DFT results

Compound  Space group  System  experimental value  Theory  Result
Ca₂RuGe₂  C2/m, no. 12  -  -  DFT (r2SCAN)  net moment 0.00 μB/atom
digallium tritelluride  Cc, no. 9  temperature: 300  Ga2Te3 (sphalerite, F-43m): thermal conductivity 1.4 W/(m K) (approximate)  hybrid DFT (HSE06)  lattice thermal conductivity in its best direction at 300 K by the Boltzmann equation in HSE06 3.55 W/(m K); mean lattice thermal conductivity with one isotope of each element at 300 K by the Boltzmann equation in HSE06 3.01 W/(m K); share of the heat-carrying phonons' scattering that is by four-phonon collisions at 300 K by the Boltzmann equation in HSE06 13.5 %; free path beyond which half of the heat is carried at 300 K by the Boltzmann equation in HSE06 74.5 nm; lattice thermal conductivity along a at 300 K by the Boltzmann equation in HSE06 3.17 W/(m K); lattice thermal conductivity along b at 300 K by the Boltzmann equation in HSE06 2.45 W/(m K)
ordered Cd₀.₈Zn₀.₂S  R3m, no. 160  -  -  r2SCAN+rVV10  net moment 0.00 μB/atom
Sc₈ZrN₆  R3̄, no. 148  -  -  DFT (r2SCAN)  plasma energy in r2SCAN 3.22 eV; resistivity at 300 K of a square wire 8 nm wide in r2SCAN 31.7 μΩ cm; phonon-limited resistivity at 77 K by Ziman's formula in r2SCAN 1.19 μΩ cm; Drude lifetime of the electrons at 300 K 19.5 fs; rise of the phonon-limited resistivity with temperature at 300 K in r2SCAN 0.473 % per K; ratio of the highest to the lowest resistivity by direction in r2SCAN 5.85
LiCu₅I₆  P3m1, no. 156  -  -  hybrid DFT (HSE06)  calculated least direct gap 3.10 eV; calculated band gap with spin-orbit coupling 2.81 eV
In₂SiTe₆  C2/c, no. 15  -  -  r2SCAN+rVV10  calculated band gap 0.87 eV
(0 2 1) Rb₄HfO₄ surface  P2₁/c, no. 14  -  -  DFT (r2SCAN)  ionization energy 2.90 eV
strontium metaniobate  C2/c, no. 15  -  -  r2SCAN+rVV10  shear modulus 60 GPa; Young's modulus 154 GPa
BiInTe  Pnma, no. 62  -  -  Boltzmann equation in r2SCAN  share of the lattice thermal conductivity that is tunnelling between modes at 300 K by the Boltzmann equation in r2SCAN 1.82 %; ratio of the best direction's lattice thermal conductivity to the worst's at 300 K by the Boltzmann equation in r2SCAN 4.71; lattice thermal conductivity in its worst direction at 300 K by the Boltzmann equation in r2SCAN 0.93 W/(m K); mean width of the phonons, as a share of their frequency, at 300 K by the Boltzmann equation in r2SCAN 1.00 %; mean lattice thermal conductivity in r2SCAN at 300 K 2.3 W/(m K)
ilmenite-type ZnSnO3  R-3  -  -  r2SCAN, without spin-orbit coupling, over all directions  mean electron mass 0.23 m_e
Al₂Sn₄O₁₁  P1̄, no. 2  temperature: 300  -  Boltzmann equation in the hybrid HSE06  mean lattice thermal conductivity at 300 K by the Boltzmann equation in HSE06 15.16 W/(m K); lattice thermal conductivity in its worst direction at 300 K by the Boltzmann equation in HSE06 11.62 W/(m K); ratio of the best direction's lattice thermal conductivity to the worst's at 300 K by the Boltzmann equation in HSE06 1.48; mean width of the phonons, as a share of their frequency, at 300 K by the Boltzmann equation in HSE06 0.90 %; share of the lattice thermal conductivity that is tunnelling between modes at 300 K by the Boltzmann equation in HSE06 2.00 %
TmTaGe  P4/nmm, no. 129  -  -  DFT (r2SCAN)  volume 20.4 Å³/atom
chalcopyrite silver indium diselenide  -  temperature: 900, bands: hse06, carriers: electrons, doping: 19  -  strained cells' stresses (r2SCAN)  longitudinal modulus, as AMSET was given it 69 GPa
In₃Te₄  R3̄m, no. 166  -  -  G₀W₀@r2SCAN  narrowing of the bands at the Fermi level by G0W0 from r2SCAN -4 %; occupied bandwidth by G0W0 from r2SCAN 6.89 eV; quasiparticle weight Z at the Fermi level by G0W0 from r2SCAN 0.713
ZnGaPS  R3m  -  -  r2SCAN+rVV10  lattice thermal conductivity along a at 300 K by the Boltzmann equation in r2SCAN 33.13 W/(m K); lattice thermal conductivity along b at 300 K by the Boltzmann equation in r2SCAN 33.13 W/(m K); lattice thermal conductivity along c at 300 K by the Boltzmann equation in r2SCAN 35.47 W/(m K); free path beyond which half of the heat is carried at 300 K by the Boltzmann equation in r2SCAN 440.4 nm; mean lattice thermal conductivity with one isotope of each element at 300 K by the Boltzmann equation in r2SCAN 35.62 W/(m K); share of the heat-carrying phonons' scattering that is by four-phonon collisions at 300 K by the Boltzmann equation in r2SCAN 11.1 %
Li₄Co₃Sn₃Sb₂O₁₆  Cm, no. 8  -  -  r2SCAN+rVV10, calibrated  isomer shift of ¹²¹Sb 7.20 mm/s
Sr2Cd6In  Cmcm  -  -  DFT (r2SCAN)  shear modulus 17 GPa; Young's modulus 46 GPa
ordered Zr₀.₂₅Ti₀.₇₅  P6/mmm, no. 191  -  -  DFT (r2SCAN)  energy of formation 0.03 eV/atom
Cs2Bi2O5  P1  (010) surface  -  DFT (r2SCAN)  surface energy 0.25 J/m2
ZnSiSb2  I-42d  (101) surface  -  r2SCAN+rVV10  surface energy 0.71 J/m2
As2S5  Fdd2  -  As2S5 (amorphous): refractive index 2.2 (at 633 nm)  HSE06, on the structure from r2SCAN, of the electrons alone, at long wavelengths  birefringence in HSE06 0.576; refractive index in HSE06 2.118
Ag2HgSiSe4  I-42m  -  -  hybrid DFT (HSE06)  calculated least direct gap 0.99 eV; density 6.07 g/cm³; energy above competing phases 5 meV/atom
aluminum monotelluride  P6₃/mmc, no. 194  -  -  AMSET without the carriers' screening of phonons (r2SCAN's bands fitted to HSE06's, with spin-orbit coupling)  share of polar phonons in the pure crystal's scattering of holes at 600 K 79 %; ratio of the best axis's peak power factor with holes at 600 K by AMSET to the worst axis's at that doping 3.1; peak power factor with holes at 600 K by AMSET along the best axis 19.3 μW/(cm K²); conductivity with 10¹⁹ holes per cm³ at 600 K by AMSET 28 S/cm; mobility with 10¹⁹ holes per cm³ at 600 K by AMSET 17 cm²/(V s)
CaZn₅  P6/mmm, no. 191  -  -  DFT (r2SCAN)  resistivity at 300 K of a square wire 8 nm wide in r2SCAN, with any correction for spin-orbit coupling 16.9 μΩ cm; Drude lifetime of the electrons at 300 K 10.1 fs; phonon-limited resistivity at 77 K by Ziman's formula in r2SCAN, with any correction for spin-orbit coupling 2.23 μΩ cm; plasma energy in r2SCAN 6.30 eV; rise of the phonon-limited resistivity with temperature at 300 K in r2SCAN, with any correction for spin-orbit coupling 0.352 % per K; ratio of the highest to the lowest resistivity by direction in r2SCAN, with any correction for spin-orbit coupling 1.53
lanthanum stannate pyrochlore  -  temperature: 300, grain: 20  -  Boltzmann equation in the hybrid HSE06  mean lattice thermal conductivity at 300 K by the Boltzmann equation in HSE06 6.55 W/(m K); lattice thermal conductivity in its worst direction at 300 K by the Boltzmann equation in HSE06 6.55 W/(m K); ratio of the best direction's lattice thermal conductivity to the worst's at 300 K by the Boltzmann equation in HSE06 1.00; mean width of the phonons, as a share of their frequency, at 300 K by the Boltzmann equation in HSE06 2.35 %; share of the lattice thermal conductivity that is tunnelling between modes at 300 K by the Boltzmann equation in HSE06 6.91 %; mean lattice thermal conductivity in HSE06 at 300 K in grains of 20 nm 2.2 W/(m K)
ordered AlSb₀.₅P₀.₅  R3m, no. 160  temperature: 300, mass of: Al, mass: 69.7  -  Boltzmann equation in r2SCAN, with Al's mass set to 69.7  mean lattice thermal conductivity at 300 K by the Boltzmann equation in r2SCAN, with one element's mass changed 27.82 W/(m K); lattice thermal conductivity in its best direction at 300 K by the Boltzmann equation in r2SCAN, with one element's mass changed 29.05 W/(m K); lattice thermal conductivity in its worst direction at 300 K by the Boltzmann equation in r2SCAN, with one element's mass changed 25.35 W/(m K); ratio of the best direction's lattice thermal conductivity to the worst's at 300 K by the Boltzmann equation in r2SCAN, with one element's mass changed 1.15; mean lattice thermal conductivity with one isotope of each element at 300 K by the Boltzmann equation in r2SCAN, with one element's mass changed 28.10 W/(m K); mean width of the phonons, as a share of their frequency, at 300 K by the Boltzmann equation in r2SCAN, with one element's mass changed 0.66 %
4H-zinc(II) sulfide  P6₃mc, no. 186  -  -  an optimally tuned hybrid (PBE-based, with a spin-orbit correction)  calculated excess of the least direct gap over the band gap, by the optimally tuned hybrid 0.00 eV
Sc₄Ni₄Ge₇  I4/mmm, no. 139  -  -  DFT (r2SCAN)  volume 15.3 Å³/atom
SrAg2GeS4  I-42m  (001) surface  -  DFT (r2SCAN)  surface energy 0.37 J/m2
Y₂Ti₃O₉  Pnma, no. 62  -  -  hybrid DFT (HSE06)  volume 11.6 Å³/atom
LaPr₃Al₄O₁₂  R32, no. 155  -  -  Boltzmann equation in r2SCAN  share of the lattice thermal conductivity that is tunnelling between modes at 300 K by the Boltzmann equation in r2SCAN 13.62 %; ratio of the lattice thermal conductivity in r2SCAN at 300 K in the best direction to that in the worst 1.38; lattice thermal conductivity in r2SCAN at 300 K in the worst direction 7.18 W/(m K); mean width of the phonons, as a share of their frequency, in r2SCAN at 300 K 2.3 %; mean lattice thermal conductivity at 300 K by the Boltzmann equation in r2SCAN 8.08 W/(m K)
(0001) ScInTe₂ surface  R3̄m, no. 166  -  -  r2SCAN+rVV10  surface energy 0.28 J/m2